Compound; Symmetry; System; Functional; Remark; net magnetic moment μ [μ_B/atom]
manganese monoselenide; F-43m; FM; DFT (LDA); -; 2.16
Mn3HgS3Se; Pm; -; DFT-PBE; -; 1.88
AgCoVO4; Pnma; -; DFT (r2SCAN); -; 0.43
MnPb3Se2Te2; Pm; -; DFT (r2SCAN); not the ground state; 0.62